- amorphous SiO2 with 4.1 OH/nm², methoxo(methyl)bis(methylcyclopentadienyl)hafnium adsorbed on a full inhibitor layer of (dimethylamino)trimethylsilane (bound by SiMe3(NMe2) + H* → SiC3H9* + C2H7N; 2.8 per nm²), less one molecule per cell,, 1.45 nm² supercell: optB88-vdW//r2SCAN+rVV10 (remark: not checked against measurements; one patch of a glass that a learned potential made; the slab has a lower form) molecular adsorption energy (negative if bound) -1.27 eV
- a-Si3N4 with an areal density of 4.3 per nm² for NH2 and 4.3 per nm² for NH, (1-ethyl-1,4-cyclohexadiene)(ethylbenzene)ruthenium adsorbed on a full inhibitor layer of acetic acid (bound by AcOH + NH2* → C2H3O2* + NH3; 4.3 per nm²), less one molecule per cell,, 1.16 nm² supercell: r2SCAN+rVV10 (remark: not checked against measurements; crowded by its periodic images; one patch of a glass that a learned potential made; the slab has a lower form) molecular adsorption energy (negative if bound) -1.02 eV